Computed values

1. amorphous phase of InGaZnO4 (270 K/ps quench), O atom (bonded to 1 In, 1 Ga and 1 Zn at 1.86 to 2.06 Å), defect-free, quenched sample 7: r²SCAN (remark: such values missed their lab check; a learned potential made the glass) NQCC C_Q for ¹⁷O 3.44 MHz, EFG tensor asymmetry 0.04